First-principles data

* free-standing 2H-MoS₂ monolayer with an adsorbed N atom: HSE06 (remark: the same atoms are lower as another defect; such values missed their lab check) E(+/0) - E_VBM 0.38 eV, E_CBM - E(+/0) 1.84 eV, (+1/0) charge transition level relative to the vacuum level -6.00 eV, E(0/-) - E_VBM 1.56 eV, E_CBM - E(0/-) 0.66 eV, (0/-1) charge transition level relative to the vacuum level -4.81 eV
* quartz (O₂Si) in #154, zinc replacing silicon (Zn_{Si}), net spin 1 μB at charge +1 and 0 μB at charge 0, in a metastable form at charge +1: r2SCAN (remark: it has rearranged away from the named sites; the same atoms are lower as another defect; the spin is unsure; this method missed its lab check) E(+/0) - E_VBM 0.24 eV, E_CBM - E(+/0) 6.37 eV